Computed values

Crystal & Space group & Theory & Cell parameter a [Å] & Lattice parameter c [Å] & Density ρ [g/cm³] & Mean NN distance [Å] \\
\hline
ordered InP0.5Sb0.5 & I-42d, no. 122 & r²SCAN & 6.236 & 12.38 & 5.275 & 2.639 \\